DFT results

Compound, Case, Method, Remark, Formation energy at the electrode's Fermi level (against graphite and O2 molecules) [eV]
C on O's site in a stack of amorphous HfO2 between TiN(001) electrodes, "8.3 Å from the electrode's outer plane at interface 1, in the amorphous HfO2, at a site bonded to 3 Hf, 8.6×10¹³ per cm²", LAK, one site in one model; includes a wider rearrangement of the stack; a lone defect's would differ; not checked against measurements, 6.12